{"compound": "copper zinc iodide Cu2ZnI4", "space_group": "P-42m", "method": "AM05", "elastic stiffness coefficient c13 [GPa]": 18.50, "elastic stiffness coefficient c33 [GPa]": 31.97, "elastic stiffness coefficient c44 [GPa]": 17.87, "Poisson's ratio (Voigt–Reuss–Hill average)": 0.274, "longitudinal wave velocity of the polycrystalline aggregate [km s⁻¹]": 2.727, "transverse wave speed c_T in a polycrystalline solid [km s⁻¹]": 1.521}
{"compound": "Ga3Al2N4P", "space_group": "Cm", "method": "HISS", "calculated band gap [eV]": 1.99}